DFT results

At the r2SCAN with HSE06 band edges level, Ba vacancy in BaPt2P3 (P21/c) (in the growth that favours it most) (remark: further charges may be stable) shows a formation energy with Fermi level at valence band top (charge +2) of 0.91 eV, a formation energy with Fermi level at valence band top (charge 0) of 1.58 eV and a formation energy with Fermi level at valence band top (charge -2) of 2.65 eV.
At the r2SCAN with HSE06 band edges level, a V_O center in MgSn2O5 (Cmcm) (Wyckoff site 8f, x = 0, y = 0.05, z = 0.12, optimal growth conditions for forming this defect) (remark: further charges may be stable) shows a formation energy with Fermi level at valence band top (charge +2) of -3.73 eV, a formation energy with Fermi level at valence band top (charge +1) of -1.34 eV and a formation energy with Fermi level at valence band top (charge 0) of 1.22 eV.
At the r2SCAN with HSE06 band edges level, an Al_C center in 8H-silicon carbide (P6_3mc) (Wyckoff position 2b at (1/3, 2/3, 0.22), growth conditions that minimize the defect formation energy) (remark: further charges may be stable) shows a formation energy with Fermi level at valence band top (charge +3) of 4.37 eV, a formation energy with Fermi level at valence band top (charge +2) of 5.01 eV, a formation energy with Fermi level at valence band top (charge +1) of 6.08 eV, a formation energy with Fermi level at valence band top (charge 0) of 7.27 eV and a formation energy with Fermi level at valence band top (charge -1) of 9.23 eV.
At the r2SCAN+rVV10 with HSE06 band edges level, a P_S center in 2H-tin disulfide (Δμ at the growth limit of lowest defect ΔHf) (remark: further charges may be stable) shows a formation energy with Fermi level at valence band top (charge +3) of -1.24 eV, a formation energy with Fermi level at valence band top (charge +2) of 0.00 eV, a formation energy with Fermi level at valence band top (charge +1) of 0.77 eV, a formation energy with Fermi level at valence band top (charge 0) of 1.81 eV and a formation energy with Fermi level at valence band top (charge -1) of 2.95 eV.